Calculations on Au4O3S3 in C2, monoclinic (+1% biaxial strain parallel to (001)) with DFT (LDA) yield a longest distance from Au to its first shell of neighbours of 2.337 Å and a strain normal to the (001) plane of -0.854 %.
Calculations on ordered Sn0.5Ge0.5Se0.5Te0.5 in Pmn21, orthorhombic (+0.75% axial strain in the [100] direction) with GLLB-SC yield a hole mass (harmonic mean over directions) of 0.200 m_e.
Calculations on RbLi4La in P6/mmm (-2% uniaxial strain along [0001]) with MACE-MPA-0 (machine-learned potential) yield an energy relative to the unstrained cell of 0.616 meV/atom and a uniaxial stress, positive in tension of -0.252 GPa.
Calculations on Ge3SiO8 in Immm with HSE06+D3(BJ) yield a computed band gap of 4.41 eV.
Calculations on TaTi3Si3Ge in Pm with DFT-r2SCAN yield a density of states within about 0.2 eV of the Fermi level of 0.444 states/eV per atom.
With DFT-PBE, we obtain for As3Ga7Sb4 in R3m, rhombohedral a volume of 27.4 Å³/atom.
Calculations on HgS5Sn4 in I4/mmm, tetragonal with SevenNet-l3i5 (machine-learned potential) (remark: without LO-TO splitting) yield a highest zone-center phonon of 236 cm-1.
With DFT-PBE, we obtain for HfO4Sn in Cmmm, orthorhombic a shear modulus (Hill average) of 94.36 GPa, a Young's modulus (Hill average) of 243.1 GPa, a Poisson's ratio (Hill average) of 0.288, a longitudinal speed of sound in a polycrystal of 6.342 km/s and a transverse speed of sound in a polycrystal of 3.460 km/s.